Simulation summary

[r²SCAN+rVV10] HfOS (P4/nmm): formation energy per atom = -2.82 eV per atom
[r2SCAN] β-brass (CuZn) (Pm3̄m): formation energy per atom = -0.11 eV per atom [experiment: formation enthalpy = -23.45 kJ/mol (β′, 298 K)]